DFT results

compound & symmetry & system & method & remark & result \\
\hline
Cu2O(100) with 5.6 bridging OH per nm² (a model of copper's native oxide) & - & bis(ethylcyclopentadienyl)ruthenium adsorbed on a full inhibitor layer of butanethiol (bound by BuSH + OH* → C4H9S* + H2O; 5.6 per nm²), 1.43 nm² cell, gas at 10 Pa & transition-state theory on optB88-vdW//r2SCAN+rVV10 & not checked against measurements; crowded by its periodic images; with estimated vibrations & lg θ_eq for molecular adsorption at 250 °C, with no reactions considered -8.1 \\
amorphous In-Ga-Zn-O (In:Ga:Zn = 4:1:1) & - & O atom (bonded to 2 In and 2 Zn; 3.26 Å from the defect) at an O vacancy (charge +2; the missing O was bonded to 3 In and 1 Ga; nearest metals Ga at 1.6 Å, In at 2.1 Å, In at 2.5 Å, In at 2.8 Å and In at 3.3 Å) & HSE06 on r2SCAN geometries & such values missed their lab check; a learned potential made the glass & oxygen-17 quadrupolar coupling C_Q -2.22 MHz \\
gas-phase reaction BiH2(OEt) → BiH + EtOH & - & - & transition-state theory on ωB97M-V//PBE0-D3(BJ) & not checked against measurements; the products need a change of spin & log10 of the first-order rate coefficient at the high-pressure limit, in s⁻¹, at 200 °C -3.7; log10 of the first-order rate coefficient at the high-pressure limit, in s⁻¹, at 300 °C -0.6; log10 of the first-order rate coefficient at the high-pressure limit, in s⁻¹, at 400 °C 1.5 \\
oxygen interstitial close to the amorphous HfO₂/amorphous In₃GaZn₂O₈ interface & - & 1.8 Å into the amorphous In3GaZn2O8 from interface 1, bonded to 1 Hf + 1 O at charge +2, bonded to 1 Hf + 2 Zn at charge -2 & HSE & one site in one model; a metastable level; the glass itself may hold the carrier; its depth differs with its charge; this method missed its lab check & ε(+2/+1) − E_VBM, a-In₃GaZn₂O₈ 0.55 eV; E_CBM(a-In₃GaZn₂O₈) − ε(+2/+1) 1.71 eV; ε(+2/+1) − E_VBM, a-HfO₂ 0.89 eV; E_CBM(a-HfO₂) − ε(+2/+1) 4.66 eV; ε(+1/0) − E_VBM, a-In₃GaZn₂O₈ 0.49 eV; E_CBM(a-In₃GaZn₂O₈) − ε(+1/0) 1.77 eV \\
gaseous MoCp2(OH)⁺ & - & singlet, cation of: bis(cyclopentadienyl)(hydroxo)molybdenum & ωB97X-D3(BJ) & - & zero-point energy 5.090 eV \\
a free-standing (111) film of 5 cation layers cut from monoclinic (P21/c) Hf0.5Zr0.5O2 & - & Hf and Zr in alternate planes, with 1 × (3 O replaced by 2 N) on each face per 49 Å² cell & r2SCAN+rVV10 & not checked against measurements & ⟨d_M–O⟩ for μ_4-O at the higher-E_vac surface 2.22 Å; average net Bader charge of O with 4 cation neighbors at the face with the higher E_vac -1.37 e \\
single Rh adatom on clean InP(110) & - & - & transition-state theory on r2SCAN+rVV10 & this method missed its lab check on barriers; it lies within the top layers, so is no ordinary adatom & single-path hopping rate in the second most favorable direction at 25 °C 7.4e-14 s⁻¹; single-path hopping rate in the second most favorable direction at 100 °C 9.6e-09 s⁻¹; single-path hopping rate in the second most favorable direction at 250 °C 0.0065 s⁻¹; single-path hopping rate in the second most favorable direction at 400 °C 11 s⁻¹ \\
wurtzite-structure AlN containing 25 at.% magnesium and 25 at.% titanium relative to total cations & - & zero external stress, single Al₂₄Mg₁₂Ti₁₂N₄₈ SQS cell, lowest-lying free (unconstrained) switching path found, 48-f.u. cell & r²SCAN & not checked against measurements; its saddle is one of uniform reversal & energy barrier to polarisation reversal, ΔE_b 45.0 meV per formula unit \\
gaseous BH2(NH2) & - & name: aminoborane & PBE0-D3(BJ)//ωB97X-D3(BJ) & not checked against measurements & adiabatic ionization energy (AIE) 10.30 eV \\
Zr_Mo with an adjacent Se vacancy in freestanding single-layer 2H-MoSe₂ & - & - & HSE & such values missed their lab check & (−/2−) defect level above the top of the valence band 1.58 eV; (−/2−) defect level below the bottom of the conduction band 0.40 eV; (-1/-2) charge transition level relative to the vacuum level -4.15 eV \\
zinc-blende boron phosphide & F4̄3m & Si interstitial (Siᵢ) & DD-RSH-CAM & a lower state may be missing; a further charge may be stable; this method missed its lab check & most positive stable charge state 2 e; lowest charge state that is stable 0.00 e \\
amorphous In-Ga-Zn oxide (In:Ga:Zn = 10:1:1) & - & O atom (bonded to 3 In; 3.44 Å from the defect) at interstitial H (charge +1; as a hydroxyl; nearest metals Ga at 2.4 Å, In at 2.6 Å, In at 2.9 Å, In at 3.1 Å and In at 3.3 Å) & LAK on r2SCAN geometries & such values missed their lab check; a learned potential made the glass; includes a lasting rearrangement of the glass & oxygen-17 quadrupolar coupling C_Q 4.85 MHz \\
rhombohedral yttrium oxyfluoride & - & Na at the Y position (Na_{Y}) & HSE & the host's gap may be too narrow & (0/2−) defect level above the top of the valence band 1.86 eV; (0/2−) defect level below the bottom of the conduction band 4.77 eV \\
phosphorus–tungsten neutral-atom pair in isolation & - & lowest state found, E(AB) − E(A) − E(B) & scalar-relativistic LDA & not checked against measurements; lacks spin-orbit coupling, which matters here & energy relative to the separated atoms at R = 0.9 Å 188.4 eV; energy relative to the separated atoms at R = 1 Å 117.0 eV; energy relative to the separated atoms at R = 1.1 Å 73.16 eV; energy relative to the separated atoms at R = 1.2 Å 45.91 eV; energy relative to the separated atoms at R = 1.3 Å 27.76 eV; energy relative to the separated atoms at R = 1.4 Å 15.97 eV \\
diamond cubic Si & Fd-3m & As on Si's site next to a vacancy of Si, net spin 0 μB at charge +1 and 1 μB at charge 0 & HISS & other motions may carry the capture; such barriers missed their lab check, and real ones can be far lower & Marcus-theory energy barrier to electron capture, initial charge +1 1.22 eV \\
amorphous In-Ga-Zn oxide (In:Ga:Zn = 2:1:2) & - & O atom (neighbours Zn at 1.95 Å (which has 4 O), Zn at 2.09 Å (4 O), In at 2.15 Å (5 O), Zn at 2.16 Å (4 O); 2.66 Å from the defect) at interstitial H (charge 0; as H on metal; nearest metals Zn at 1.7 Å, Ga at 3.0 Å, Zn at 3.4 Å, In at 3.4 Å and In at 3.5 Å) & r²SCAN & a learned potential made the glass; the structure isn't a minimum in HSE06; this form is never the stable one in HSE06 & s contribution to the local spin moment in the PAW sphere 0.005 electrons; p-orbital spin population in the atom's PAW sphere 0.099 electrons \\
the reaction CHCHCC* → C2H2* + C2* on Al/Ir-terminated IrAl(110) & - & - & rev-vdW-DF2 & - & carbon–carbon distance in the transition structure (bond being broken) 1.97 Å; abs(ν_imag) at the TS, rigid slab 413 cm-1; net QTAIM charge on the adsorbate in the transition state -1.60 e; zero-point energy correction to the forward activation energy -0.07 eV \\
non-crystalline InGaZnO₄ formed by cooling at 3 kelvin per picosecond & - & O atom (bonded to 3 Ga; 2.90 Å from the defect) at an O vacancy holding one H (charge +1; as H on metal; the missing O was bonded to 1 In, 1 Ga and 2 Zn; nearest metals Zn at 1.8 Å, In at 2.2 Å, Zn at 2.3 Å, Zn at 3.0 Å and Ga at 3.1 Å) & HSE06 on r2SCAN geometries & such values missed their lab check; a learned potential made the glass & oxygen-17 quadrupolar coupling C_Q 5.18 MHz \\
NbPbS₂ & P6₃/mmc & at the r2SCAN equilibrium geometry & r²SCAN & - & product of bulk resistivity and electron mean free path for current along a, with constant mean free path 18.5 ×10⁻¹⁶ Ω m²; ρ₀λ product along c (constant mean free path approximation) 52.5 ×10⁻¹⁶ Ω m²; resistivity-mean free path product ρλ in the constant-λ approximation (from the orientationally averaged conductivity) 23.6 ×10⁻¹⁶ Ω m² \\
MoSSe on WSe₂ (bilayer, AbA BcB, Se-Mo-S bottom to top) & - & registry given bottom first, anions in caps, strained to a shared lattice constant a & HSE06 on r2SCAN+rVV10 geometries & not checked against measurements & E_VBM(Γ) − E_vac (top side) -6.256 eV; share of the VBM partial charge density in layer 1 from the bottom 28 %; share of the VBM partial charge density in layer 2 from the bottom 72 %; K-point conduction-band minimum (CBM) measured from the upper-surface vacuum level -4.592 eV; fraction of the CBM state localized on layer 1 from the bottom 0.00 %; fraction of the CBM state localized on layer 2 from the bottom 100 % \\
copper (111) surface with adsorbed SiH₃ & - & lateral cell area: 0.9 nm² & rev-vdW-DF2 & - & average formation energy per adsorbed species at 7.8 per square nanometre, relative to SiH₄ and H₂ in the gas phase -0.29 eV \\
amorphous In-Ga oxide (In:Ga = 2:1) & - & In atom (bonded to 6 O at 2.10 to 2.42 Å), defect-free, quenched sample 1 & LAK on r2SCAN geometries & such values missed their lab check, which had only other elements; a learned potential made the glass & ¹¹⁵In C_Q 218 MHz \\
Ru(C₂H₅)(ads) → Ru(CH₃CH)(ads) + H(ads) on the Ru(101̄1) surface & - & - & harmonic transition-state theory on r2SCAN+rVV10//rev-vdW-DF2 & the same calculation in rev-vdW-DF2 missed its lab check on barriers & decadic logarithm of the forward rate coefficient in s⁻¹ at 200 °C 7.2; decadic logarithm of the forward rate coefficient in s⁻¹ at 300 °C 8.0; decadic logarithm of the forward rate coefficient in s⁻¹ at 400 °C 8.6; log10 of the reverse rate constant in s⁻¹ at 300 °C, per site at unit coverages 5.2 \\
clean C54-TiSi₂(001) slab & - & C atom (bonded to 3 H and C) of intact adsorbed C2H6, adsorption density 0.64 nm⁻² & PBEsol ΔSCF on r2SCAN+rVV10 geometries & its lab check passed, but had no case like this; the thin slab distorts; the surface is metastable, as it has a lower form & C 1s XPS peak position on a Fermi-referenced binding-energy scale calibrated with one measured line 285.47 eV \\